DD-PBE0 on HSE06 geometries run on monoclinic hafnium dioxide in No. 14, lutetium substitutional on hafnium paired with a lutetium substitutional on hafnium, charge -1, spin 1/2, about C1 symmetry, nucleus: O with 2 Hf at 2.00 to 2.09 Å and 1 Lu at 2.16 Å, 2.81 Å from the atom with the most spin (remark: this charge is never the stable one) finished: ¹⁷O A_iso = -5.40 MHz, axial component of the ¹⁷O hyperfine tensor, (A∥ − A_iso)/2 = -5.15 MHz, ¹⁷O quadrupolar coupling constant C_Q = 1.06 MHz, spin-up minus spin-down electron count in the atom's Voronoi cell = 0.028 electrons
DD-PBE0 on HSE06 geometries run on monoclinic ZrO2 in P21/c, C on O's site next to Mg on Zr's site, charge -1, spin 1/2, on the O site with 3 Zr at a mean 2.09 Å, about C1 symmetry, nucleus: O with 3 Zr at 2.04 to 2.13 Å, 2.81 Å from the atom with the most spin (remark: this charge is never the stable one) finished: ¹⁷O A_iso = -4.36 MHz, axial component of the ¹⁷O hyperfine tensor, (A∥ − A_iso)/2 = -1.40 MHz, spin-up minus spin-down electron count in the atom's Voronoi cell = 0.008 electrons